Calculated properties

Si0.5Ge0.5(100)-(2×1), with one H on each dimer atom, then modified (added O: 6.5 per nm²), recoil ejection of SiHO2 from the surface, kick along the outward normal to the group SiHO2 as a whole with ligands that it shared with its neighbours, which has 1 Si-O, 1 O-Ge and 1 O-Si bonds to the surface and whose Si lies 1.21 Å below the highest atom, 1.22 nm² cell at 0 K, one trajectory after a recoil of 16.16 eV / r2SCAN molecular dynamics / magnetic moment enclosed by the atom-centred spheres of the SiHO₂ at a simulation time of 7.74 fs: 0.00 Bohr magnetons / magnetic moment enclosed by the atom-centred spheres of the SiHO₂ at a simulation time of 16.42 fs: 0.00 Bohr magnetons / magnetic moment enclosed by the atom-centred spheres of the SiHO₂ at a simulation time of 26.92 fs: 0.00 Bohr magnetons / magnetic moment enclosed by the atom-centred spheres of the SiHO₂ at a simulation time of 38.92 fs: 0.00 Bohr magnetons / magnetic moment enclosed by the atom-centred spheres of the SiHO₂ at a simulation time of 52.79 fs: 0.00 Bohr magnetons / magnetic moment enclosed by the atom-centred spheres of the SiHO₂ at a simulation time of 68.34 fs: 0.00 Bohr magnetons